DFT results

substitutional Sn on an Ga site near the amorphous HfO₂/amorphous InGa₃Zn₂O₈ interface, distance to interface 2 = 0.4 Å, in a-InGa₃Zn₂O₈, O coordination number 4 | HSE06 (remark: one site in one model; one charge is only metastable; the glass itself may hold the carrier; not converged with the cell's size; this method missed its lab check) | ε_vert(-1→0) − E_VBM(a-InGa₃Zn₂O₈): 1.65 eV | reorganisation energy released in charge state 0 after vertical charge transition from -1: 1.25 eV | configuration coordinate displacement ΔQ for the 0/-1 transition: 3.9 amu^½ Å